DFT results

Task: estimate the MACE-MPA-0 (machine-learned potential) result for cubic Cu₃S₂Cl₂ in #199.
Answer: Poisson's ratio (Hill) 0.380, longitudinal wave velocity of the polycrystalline aggregate 4.073 km s⁻¹, transverse acoustic velocity v_T in polycrystalline form 1.790 km s⁻¹ and θ_D from the mean sound velocity 217.5 K

Q: What does BEEF-vdW give for Sb replacing Se in famatinite-type Cu₃AsSe₄ (1 out of 16)?
A: The DOS within ~0.4 eV of E_F is 0.397 states/eV per atom.

Task: estimate the LDA result for the tetragonal Ir₃Pt (110) surface in #123 (film thickness 9.6 Å) (remark: doubtful: it includes the strain energy of another functional's geometry).
Answer: E_surf 3.2 J/m²

Q: What does HSE06 give for tetragonal Ni₅Cu₄ in #139?
A: The theoretical bandgap energy is 0.0 eV.

Q: What does HSE06 give for Au substituting for Zn in Ba2ZnAs2 in C2/c (1 in 6) (remark: doubtful: it includes the strain energy of another functional's geometry)?
A: The energy of substitution is 1.2 eV.

Q: What does r2SCAN give for the rhombohedral NiTe (112̄0) surface in #160 (film thickness 5.2 Å)?
A: The DOS within ~0.2 eV of E_F is 0.654 states/eV per atom.

Task: estimate the WC result for tetragonal Li₂MgTiO₄ in #119 (remark: doubtful).
Answer: directionally averaged hole effective mass (harmonic mean) 1.473 m_0

Q: What does HSE12s give for tetragonal MoRuAl in #107?
A: The DOS within ~0.4 eV of E_F is 0.400 states/eV per atom.